Calculated properties

## clean Cu(110) single-crystal surface, ordered monolayer of the phosphonic acid C10H6F17O3P (R-PO(OH)2 → RPO3H* + ½ H2, R = 1H,1H,2H,2H-perfluorodecyl), 3.19 molecules per nm², 2 per cell
rev-vdW-DF2 results
remark: not checked against measurements; a thicker slab binds a little more weakly
ΔE_rxn per molecule (vs uncoated surface + gas, negative if favourable): -2.54 eV
SAM formation energy per area vs the unfunctionalized surface and gas-phase precursor (favorable when negative): -8.1 eV/nm²

## breaking of the Si-N bond by OH⁻(aq) in SiN_x modeled as the cluster SiF3-NHSiH3, 2 further explicit waters, etchant at 1 mol/L, associative path
r²SCAN-D4/SMD//B3LYP-D4 results
remark: this method missed its lab check; ωB97M-V's Si-N barriers are far below those from measured etch rates
Gibbs energy of activation at 25 °C taken as the largest increase from the reactants or any preceding minimum: 49.3 kJ mol⁻¹
log₁₀(k_TST/s⁻¹) per bond (25 °C, [etchant] = 1 M): 4.2

## amorphous SiO2 surface with an F coverage of 4.1 nm⁻², ligand transfer F* + GeCl4 → Cl* + GeFCl3, which hands Cl to a top Si atom (originally bonded to 3 O and 1 F), 1.45 nm² cell
rev-vdW-DF2//r²SCAN+rVV10 results
remark: not checked against measurements; one patch of a glass that a learned potential made; the surface is metastable, as it has a lower form
E_ads of the reactant prior to reaction (more negative = stronger binding): -0.46 eV
reaction energy at infinite separation of both reactants and products: 0.64 eV
reaction energy before product desorption, relative to the separated reactants: 0.70 eV
product desorption energy: -0.06 eV

## NiAl (space group Pm-3m), Y migration by the vacancy mechanism, on Al's site, paired with a vacancy of Al
RPBE on r²SCAN geometries results
remark: not checked against measurements; in the lowest pair an atom of Ni has filled the Al vacancy and left its own site empty
solute–vacancy binding enthalpy at 0 K (positive when the pair is bound): 0.81 eV

## gaseous SeBr4, name: selenium tetrabromide
binary-encounter-Bethe (BEB) theory on Hartree-Fock orbitals with an ωB97M-V threshold results
remark: this method missed its lab check
maximum total EI cross section: 19.2 Å²

## one Cr atom on free-standing monolayer 1H-MoS2 with one S vacancy in the top face, under 6% biaxial tensile strain
HSE06+rVV10 on r²SCAN+rVV10 geometries results
remark: not checked against measurements; from below, a trap on the path costs more to leave
Eb(top→bottom) through the sheet, referenced to the landing site: 0.84 eV
permeation barrier through the sheet from the lower side, relative to the adsorption site where the atom lands: 0.57 eV

## amorphous In-Ga oxide (In:Ga = 1:5), Ga atom (bonded to 4 O at 1.79 to 1.91 Å) (the lower in coupling of 2 such), defect-free, quenched sample 3
r²SCAN with semicore states results
remark: such values missed their lab check; a learned potential made the glass
nuclear quadrupole coupling constant C_Q of ⁷¹Ga: -16.0 MHz

## h-boron nitride, B-on-N antisite adjacent to an Al dopant on a B site (BN–AlB), at the measured lattice, charge +3, spin 1/2, about Cs symmetry
HSE06 results
net spin magnetization summed over all Al sites: 0.11 electrons
net spin magnetization summed over all B sites: 0.68 electrons
net spin magnetization summed over all N sites: 0.21 electrons

## a-Na2Si2O5, one H2O molecule, at one cell's lowest site, centred 0.79 Å from the nearest atom of the undisturbed glass, closest contact H to O 1.51 Å, at rest
r²SCAN+rVV10 results
remark: a learned potential made the glass; bonds of the glass change; for the intact gas, which may also react with the glass
sum of the net Bader charges of the molecule's atoms: -0.09 e
maximum intramolecular bond distance: 1.025 Å
maximum displacement d_max of any glass atom: 2.19 Å
glass deformation energy E_def: 0.37 eV
host distortion energy retained after the gas is removed: 0.07 eV

## (100) barium titanate surface (space group P4mm, No. 99), tetragonal perovskite structure, 15.9 Å slab, relaxed in the 1×1 cell, cut between atomic planes 1.99 Å apart, with Ti and O outermost on one side and Ba and O on the other, on the side cut with Ti and O outermost, for the O atom 2.01 Å below the outermost atom
r2SCAN results
remark: in r2SCAN the structure is unstable, or nearly so, even before it's strained; may depend on the slab's thickness
z − z_bulk (z along the outward surface normal): 0.00 Å
in-plane displacement from the bulk position: 0.02 Å
Bader charge: -1.27 e
shortest oxygen-titanium distance: 1.877 Å

## In-doped wurtzite CdSe (P6₃mc) with In on 2.78% of the Cd sites (4.9×10²⁰ cm⁻³), periodic array of neutral dopants, at the undoped r2SCAN+rVV10 lattice, no spin-orbit coupling
LAK on r²SCAN geometries results
remark: the same calculation in HSE06 missed its lab check
theoretical doped-minus-undoped band gap difference using the host-like band edges: -0.065 eV

## amorphous In-Ga oxide (In:Ga = 1:2), O atom (bonded to 1 In and 3 Ga; 2.75 Å from the defect) at an O vacancy holding two H (charge +2; as one H on metal and a hydroxyl; the missing O was bonded to 2 In and 1 Ga; nearest metals Ga at 1.9 Å, In at 2.7 Å, Ga at 3.0 Å, Ga at 3.2 Å and In at 3.4 Å)
r2SCAN results
remark: such values missed their lab check; a learned potential made the glass
¹⁷O quadrupolar coupling constant C_Q: 2.14 MHz
electric field gradient asymmetry parameter: 0.69